Simulation summary

Zr2TiVN4 (R3m), (11-20) surface, 7.7 Å film by optPBE-vdW -> work function 3.46 eV
Zr3RuRh2(10-10) slab (P-3m1), 15.9 Å thick by rMS-RPBEl -> work function 3.48 eV